{"compound": "TiPt4Se10", "space_group": "No. 164", "method": "HSE06+D3(BJ)", "mean density of states in a window of roughly ±0.4 eV centred on EF [states/eV per atom]": 0.124}
{"compound": "CrAl3", "space_group": "No. 139", "system": "Mo_Cr, 1 in 8", "method": "r2SCAN", "mean density of states in a window of roughly ±0.4 eV centred on EF [states/eV per atom]": 0.288, "near-EF spin polarization [%]": -11.37, "total spin magnetic moment of the cell [μ_B]": 1.1, "maximum site-projected spin moment [μ_B]": 2.969}
{"compound": "Cs3PtO4", "space_group": "No. 139", "system": "(100) slab, 16.8 Å film", "method": "SOGGA", "work function φ [eV]": 4.08}
{"compound": "TaZn7", "space_group": "Fm-3m", "system": "Al substituting for Zn (next to 12 Zn), 1 in 28", "method": "PBEsol", "remark": "doubtful", "mean density of states in a window of roughly ±0.4 eV centred on EF [states/eV per atom]": 0.328}
{"compound": "Hf2CSe", "space_group": "No. 160", "method": "PBEsol", "V/N [Å³ per atom]": 15.4}
{"compound": "SiS2", "system": "(010) film, about 12 Å thick, with Te for the outermost S", "method": "r2SCAN", "calculated bandgap [eV]": 2.08}
{"compound": "CrSeI", "space_group": "Pmmn", "method": "HLE17", "maximum site-projected spin moment [μ_B]": 3.605}
{"compound": "Mg2Co3CuO8", "space_group": "R3m", "system": "Rh substituting for Co, 1 in 6", "method": "HSE12s", "calculated HOMO-LUMO gap [eV]": 1.055, "total spin magnetic moment of the cell [μ_B]": 4, "maximum site-projected spin moment [μ_B]": 0.871}
{"compound": "Au2Sb", "space_group": "No. 194", "system": "(0001) slab, 8.6 Å film", "method": "r2SCAN", "work function φ [eV]": 4.63}
{"compound": "MgPd4Sn2", "space_group": "No. 166", "system": "(0001) slab, 21.7 Å film", "method": "r2SCAN+SOC", "mean density of states in a window of roughly ±0.2 eV centred on EF [states/eV per atom]": 0.432}
{"compound": "Mg2Sc2Cu", "space_group": "No. 139", "system": "(110) slab, 9.2 Å film", "method": "r2SCAN", "mean density of states in a window of roughly ±0.2 eV centred on EF [states/eV per atom]": 0.675}
{"compound": "TaSn3S8", "space_group": "No. 10", "system": "Cu_i[0], 24-atom cell, from the pure elements", "method": "r2SCAN+rVV10", "remark": "doubtful: it includes the strain energy of another functional's geometry", "formation energy E_f [eV]": -0.19}